Computed values

Compound, Symmetry, Method, Remark, ΔEf [eV atom⁻¹], measured
trigonal CdGeSeTe, "P3m1, #156", rVV10, -, -0.2, -
tetragonal LaRu2GeAs, "I4mm, #107", r²SCAN+SOC, -, -0.8, -
TiAuB, P-3m1, MACE-MPA-0 (machine-learned potential), -, -0.7, -
V4ZnInN2, P-6m2, LDA, -, -0.9, -
HfTi2Pt4Sb4, I-42m, SCAN, doubtful: it includes the strain energy of another functional's geometry, -1.1, -
trigonal CaLuNi2As2, "P-3m1, #164", vdW-DF-C09, doubtful: it includes the strain energy of another functional's geometry, -0.9, -
hexagonal Cu3Sb, "P6_3/mmc, #194", r2SCAN, -, 0.1, Cu3Sb (phase not stated): formation enthalpy = -2.5 kcal/mol (298 K)
trigonal MgPd3Ag2, "P-3m1, #164", WC, doubtful: it includes the strain energy of another functional's geometry, -0.3, -